formula, space group, case, method, remark, result
Au1 Na1 Te1, P6_3/mmc, "uniaxially strained by +1% along [0001], zero transverse strain", MACE-MPA-0 (machine-learned potential), -, "energy relative to the unstrained cell 0.216 meV/atom; uniaxial stress, positive in tension 0.246 GPa"
Sn2S3Se, P3m1, +0.75% biaxial strain in the (0001) plane, PBE+D3(BJ), -, "energy relative to the unstrained cell 1.104 meV/atom; mean in-plane stress, positive in tension 1.001 GPa"
Fe2 Ni1 Pd1, P4/mmm, biaxially strained by +3% in the (001) plane, MACE-MPA-0 (machine-learned potential), -, "energy relative to the unstrained cell 12.72 meV/atom; mean in-plane stress, positive in tension 5.111 GPa"
half-Heusler LuNiSb, F-43m, biaxially strained by +3.6% in the (111) plane, MACE-MPA-0 (machine-learned potential), -, "energy relative to the unstrained cell 29.56 meV/atom; mean in-plane stress, positive in tension 6.037 GPa"
rutile NiF2, P42/mnm, "+3% biaxial strain in the (001) plane, other dimensions held", GGA-PBEsol, doubtful, "energy relative to the unstrained cell 12.23 meV/atom; mean in-plane stress, positive in tension 6.300 GPa"
lacunar spinel Mo4GaSe8, -, biaxially strained by -1.6% in the (001) plane, PET-OMat-S (machine-learned potential), -, "energy relative to the unstrained cell 4.949 meV/atom; mean in-plane stress, positive in tension -2.469 GPa"
cobalt ferrite, Fd-3m, biaxially strained by +0.5% in the (001) plane, SevenNet-0 (machine-learned potential), -, "energy relative to the unstrained cell 0.258 meV/atom; mean in-plane stress, positive in tension 0.736 GPa"
Sr2TiSnO6, P4mm, +2.25% biaxial strain in the (001) plane, rigid-ion Morse (force field), doubtful, "energy relative to the unstrained cell 11.20 meV/atom; mean in-plane stress, positive in tension 5.982 GPa"
Al2 Ga2 Lu1 O12 Sc3, R3, "uniaxially strained by +2.4% along [0001], zero transverse strain", r2SCANh, doubtful: it includes the strain energy of another functional's geometry, energy relative to the unstrained cell 14.76 meV/atom
Mo3 S1 Se7 W1, -, "2D sheet, -1% in-plane biaxial strain", SevenNet-0 (machine-learned potential), -, "energy relative to the unstrained cell 2.709 meV/atom; mean in-plane stress, positive in tension -1.406 N/m"
wurtzite ZnO, P63mc, +1.8% shear strain between [0001] and [11-20], r²SCAN, doubtful: it includes the strain energy of another functional's geometry, energy relative to the unstrained cell 0.495 meV/atom
Ge1 N8 Si5, I-4, biaxially strained by +2% in the (001) plane, GFN1-xTB (tight binding), -, "energy relative to the unstrained cell 7.813 meV/atom; mean in-plane stress, positive in tension 5.849 GPa"